DFT results

PBE run on SrCu2Sb2 (P4/nmm), (100) surface, 9.2 Å film finished: surface energy γ = 0.6 J/m^2
PBEsol run on In₃Ga₄P₂As₅ (R3m, rhombohedral), tellurium-for-arsenic substitution (site 3 of 5), 20% Te finished: computed ε(lowest unoccupied) − ε(highest occupied) = 0.000 eV
PBEsol run on ordered Hg₀.₂Zn₀.₈Se₀.₆Te₀.₄(112̄0) (R3m, rhombohedral), 8.3 Å film finished: surface energy γ = 0.2 J/m^2
PBE run on rock-salt KCl (Fm-3m), neutral K interstitial, 32-atom cell, Cl-rich (remark: doubtful) finished: formation energy E_f = 6.5 eV
PBEsol run on GeHf₂O₆ (C2, monoclinic) finished: E_f = -2.8 eV atom⁻¹
PBEsol run on NbSe₂, 2D form (remark: doubtful) finished: electronic density of states near the Fermi level (within about 0.4 eV) = 0.702 states/eV per atom
WC run on Au (Fm3̄m, cubic), indium substitutional, 12.5% In (remark: doubtful: the k-mesh, or the interpolation on it, may be too coarse) finished: electronic density of states near the Fermi level (within about 0.4 eV) = 0.279 states/eV per atom
PET-OMAD-S (machine-learned potential) run on HfNbAlC (P3̄m1, trigonal) finished: E_f = -0.6 eV atom⁻¹
PET-OMat-S (machine-learned potential) run on InGaAlP₃ (P3m1, trigonal), neutral antisite indium on the aluminum sublattice, 24-atom cell, from the pure elements finished: formation energy E_f = 0.8 eV
PBE run on ScAg₂Al (Fm3̄m, cubic), neutral vacancy on the scandium sublattice, 32-atom cell finished: electronic density of states near the Fermi level (within about 0.4 eV) = 0.433 states/eV per atom
r2SCAN run on NbSn₂(0 1 0) (Fddd, orthorhombic), 4.9 Å film finished: electronic density of states near the Fermi level (within about 0.2 eV) = 0.669 states/eV per atom
BLYP run on MgZn₅O₆ (Cm, monoclinic), neutral vacancy on the zinc sublattice (site 2 of 5), 36-atom cell (remark: doubtful: the moment doesn't fit the electron count, so bands are partly filled on this k-mesh) finished: total spin moment ms of the cell = 1.719 μB, largest on-site spin moment = 0.214 μB
PBE run on LiC (Immm, orthorhombic), neutral vacancy on the lithium sublattice, under -1% of biaxial strain in the (001) plane, 64-atom cell finished: computed largest spacing between adjacent energy levels near the Fermi level = 3.271 eV, computed ε(lowest unoccupied) − ε(highest occupied) = 0.000 eV
r2SCAN run on Si₃CGe₂ (Cm, monoclinic), nitrogen-for-carbon substitution (site 1 of 2), 1 in 6 finished: electronic density of states near the Fermi level (within about 0.4 eV) = 0.108 states/eV per atom
PBE run on LaIr₂As₂(1 0 0) (P4/nmm, tetragonal), 8.7 Å film finished: surface energy γ = 0.9 J/m^2
PBE run on HfSn2Te4SSe, sheet (remark: doubtful) finished: work function Φ = 5.3 eV
PET-OMat-S (machine-learned potential) run on zincblende AlP(1 1 0) (F4̄3m, cubic), 11.6 Å film finished: surface energy γ = 0.9 J/m^2
PBEsol run on Ta₃CN₂(0 1 0) (Amm2, orthorhombic), 13.7 Å film finished: surface energy γ = 3.5 J/m^2
optB88-vdW run on IrAsI (P3m1, trigonal), 2D form, 3 layers finished: cleaving energy = 0.6 J/m^2
PBEsol run on RhCuAl₂ (C2/m, monoclinic) (remark: without LO-TO splitting) finished: ω_max(Γ) = 375 cm-1
PBE run on Si₅CGe₄ (I4̄m2, tetragonal), gallium-for-silicon substitution (site 3 of 3), 20% Ga (remark: doubtful) finished: electronic density of states near the Fermi level (within about 0.4 eV) = 0.169 states/eV per atom
PET-MAD-S 1.6 (machine-learned potential) run on khatyrkite (Al₂Cu), (1 0 1) slab, 3.8 Å film finished: surface energy γ = 1.3 J/m^2
HSE06 run on TiSnS4 (Imma), (110) surface, 7.5 Å film finished: computed bandgap = 1.4 eV
MACE-MPA-0 (machine-learned potential) run on Pt₂Si (P31m, trigonal), gold-for-platinum substitution (11-fold site), 1 in 18 finished: energy of substitution = 0.8 eV